DFT results

## cadmium telluride (CdTe), defect pair of In at the Cd position and P at the Te position
r²SCAN results
binding energy (positive if they attract) (In_Cd(+1) + P_Te(-1) → In_Cd–P_Te(0)): 0.55 eV